First-principles data

r2SCAN meta-GGA predicts that ScMgRh2 (P4/mmm) has an interband part of Im ε(ω) at a photon energy of 3 eV of 8.7 and an interband part of Im ε(ω) at a photon energy of 5 eV of 12. r2SCAN meta-GGA gives LaRhPdSn (P-6m2) a N_5d(EF) of La in states/(eV·La atom) of 0.51, a N_4f(EF) of La in states/(eV·La atom) of 0.069, a N_4d(EF) of Rh in states/(eV·Rh atom) of 0.40, a N_4d(EF) of Pd in states/(eV·Pd atom) of 0.16, a N_5s(EF) of Sn in states/(eV·Sn atom) of 0.026 and a N_5p(EF) of Sn in states/(eV·Sn atom) of 0.57. r2SCAN meta-GGA gives RhCuAuZn (Pmmm) an unscreened free-carrier plasma energy ħω_p of 5.35 eV, an unscreened plasma energy (minimum over polarisation directions) of 5.09 eV, a Q_LSP (−ε′/ε″) at 633 nm of 0.18, a solar energy absorption of an opaque layer of 40 %, a visible light transmittance of a 10 nm film of 26 % and an energy width ΔE of the hyperbolic window of 0.00 eV. r2SCAN meta-GGA predicts that Mg5ZnIn (P4/mmm) has a shear modulus of 23.0 GPa, a Young's modulus of elasticity of 58.6 GPa, a Poisson's ratio ν of 0.27, a crystal density of 3.23 g/cm^3, a B of 43.1 GPa and an AU of 0.33. r2SCAN meta-GGA predicts that La3Pt2ZnIn3 (P-62m) has an energy width ΔE of the hyperbolic window of 0.00 eV and an interband ε2 averaged over 800–2500 nm of 42. r2SCAN with spin–orbit coupling predicts that BaCu(CO3)F2 (Pbcm) has a spin part of the magnetisation of 0.12 T. r2SCAN meta-GGA gives Y2Pd2Pb (P4/mbm) a Pd–Pd nearest-neighbor distance of 2.76 Å, a dNN(Y–Pd) of 2.88 Å and a dNN(Pd–Pb) of 3.09 Å. r2SCAN+U+rVV10 gives CrTa2F12 (P-1) a Nv at 300 K of 2e+21 cm⁻³ and an energy separation to the next valence band of the same spin of 1.05 eV. r2SCAN meta-GGA predicts that MgPd6Ag2 (P42/mnm) has an interband part of Im ε(ω) at a photon energy of 3 eV of 9.6 and an interband part of Im ε(ω) at a photon energy of 5 eV of 4.9. r2SCAN meta-GGA predicts that the 119Sn Mössbauer spectrum of SrRuSn2 (P21/m) has an average isomer shift relative to CaSnO3 or SnO2 of 1.89 mm/s. r2SCAN meta-GGA predicts that Ti3Pd4 (R-3) has a dNN(Ti–Pd) of 2.60 Å and a Pd–Pd nearest-neighbor distance of 2.70 Å. r2SCAN meta-GGA predicts that Y5Pd2In (I4/mcm) has a density of states at the Fermi level of 0.95 per eV per atom. HSE06 hybrid DFT gives InGa2Br8 (C2/m) a calculated minimum direct energy gap of 0.97 eV. r2SCAN meta-GGA predicts that LaAuZn2 (Amm2) has a ΔEf of -0.53 eV/atom. r2SCAN meta-GGA gives Pt4AgBi (F-43m) an unscreened plasma frequency of 4.58 eV, a square root of the mean-square Fermi velocity of 4.59 ×10⁵ m/s and a ρλ of 11.1 ×10⁻¹⁶ Ω m². r2SCAN meta-GGA gives Co3Ni2 (R-3m) an average Co Bader charge of 0.04 e and an average Ni Bader charge of -0.05 e. r2SCAN+rVV10 predicts that C8H6Cl2O2 (P-1) has a Pugh ratio (K/G) of 1.83, a longitudinal acoustic velocity of 3.64 km s⁻¹, a shear-wave speed cs of 2.05 km s⁻¹, an average sound velocity of 2.28 km s⁻¹, a T_Debye of 306 K and a minimum phonon thermal conductivity of 0.88 W/m-K. r2SCAN+rVV10 shifted to the HSE06 gap predicts that CsHf2Br9 (P2/c) has an index of refraction along b at a wavelength of 589 nm of 2.02, an index of refraction at 42° to the a-axis for a wavelength of 589 nm of 2.02 and a refractive index at 589 nm at 19° to the c axis of 2.03. r2SCAN meta-GGA predicts that IrPd3Ga4 (R3) has a C_abs/V of a small sphere in water (400–700 nm) of 13 μm²/μm³ and a C_abs/V of a small sphere in water (700–1350 nm) of 6.0 μm²/μm³. r2SCAN+U gives LaNiPoO6 (C2) a magnitude of the Ni quadrupole coupling constant of 21.7 MHz, a highest-frequency Ni NQR line of 10.8 MHz, an electric field gradient Vzz at Po of 12.4 ×10²¹ V/m² and a Po quadrupolar asymmetry parameter ηQ of 0.30. r2SCAN meta-GGA predicts that Na4CoIr3S8 (R-3m) has an energy above the convex hull of 19 meV per atom, a cohesive energy per atom of 4.22 eV/atom, a crystal density of 5.87 g/cm^3, a formation energy E_f calculated with spin–orbit coupling (SOC) of -0.840 eV/atom and a cohesive energy with SOC of 4.06 eV/atom. r2SCAN meta-GGA gives Ca3Pd4In4 (Immm) a bulk modulus B of 75 GPa. r2SCAN meta-GGA gives Sr2AuO3 (Immm) an average volume per atom of 16.0 A^3/atom. r2SCAN meta-GGA gives Ca5Pd6In (Immm) a N_3d(EF) of Ca in states/(eV·Ca atom) of 0.27, a N_4d(EF) of Pd in states/(eV·Pd atom) of 0.15, a N_5s(EF) of In in states/(eV·In atom) of 0.12 and a N_5p(EF) of In in states/(eV·In atom) of 0.44. r2SCAN meta-GGA gives NbV5Fe6 (Cmmm) an electric field gradient Vzz at Nb of 0.63 ×10²¹ V/m², a Nb quadrupolar asymmetry parameter ηQ of 0.45, a magnitude of the Nb quadrupole coupling constant of 4.89 MHz and a highest-frequency Nb NQR line of 0.801 MHz. HSE06 hybrid DFT gives ZnAlON (Pmc21) a calculated band gap of 3.44 eV. r2SCAN+rVV10 gives WMo3Te2Se6 (P-6m2) an electron DOS mass mde of 2.1 m_e, an effective density of states in the conduction band at 300 K of 7.8e+19 cm⁻³, an E_CB2 − E_CB1 of 0.00 eV, an effective hole mass of 0.96 m_e, a m*_DOS,h of 2.4 m_e and a Nv at 300 K of 9.5e+19 cm⁻³. r2SCAN+rVV10 gives SrCa2YTe4 (P2/m) a ΔEf of -1.83 eV/atom. r2SCAN meta-GGA predicts that Cu3Ag (Pmmm) has a lightness (L*) of 86, a redness (a*) of 2, a CIELAB b* of 9 and a chroma in the CIE L*a*b* colour space of 9. r2SCAN+rVV10 predicts that Cs2AgMnS4 (Fddd) has an energy separation to the next valence band of the same spin of 0.00 eV. r2SCAN meta-GGA gives LaMgPd (P-62m) an average volume of lanthanum atoms by Bader partitioning of 24.7 Å^3, an average volume of magnesium atoms by Bader partitioning of 9.7 Å^3 and an average volume of palladium atoms by Bader partitioning of 37.7 Å^3. r2SCAN+U+rVV10 predicts that FeVO4 (P-1) has an energy above the convex hull of 6 meV per atom and a crystal density of 4.06 g/cm^3. In experiments on FeVO4 (phase not stated), the density is 3.65 g/cm³ (crystalline phase).